Mg3Mn2Ge2Te7 in P3m1, #156, (11-22)-oriented surface by DFT (r2SCAN) → surface energy σ 0.35 J m⁻²
KMo3O8 in C2/c, (001) surface by r²SCAN+U → surface energy σ 0.24 J m⁻²
GeTe in R3m, #160, (10-14)-oriented surface by r²SCAN+rVV10 (remark: may be polar) → surface energy σ 0.37 J m⁻²
LiMn6O12 in P2/m, (11-1) surface by DFT (r2SCAN) → surface energy σ 0.91 J m⁻²
Mn4Ir3Al in P4/mmm, (110) surface by DFT (r2SCAN) → surface energy σ 2.08 J m⁻²
CaGaBr3 in R-3c, (11-23) surface by DFT (r2SCAN) (remark: perhaps lowered by a distortion) → surface energy σ 0.16 J m⁻²
Ag2CrCO2F6 in P-1, #2, (0 0 1)-oriented surface, terminated at a different atomic plane by DFT (r2SCAN) → surface energy σ 0.08 J m⁻²
MnFePd2 in P4/mmm, #123, (1 1 0)-oriented surface by DFT (r2SCAN) → surface energy σ 1.76 J m⁻²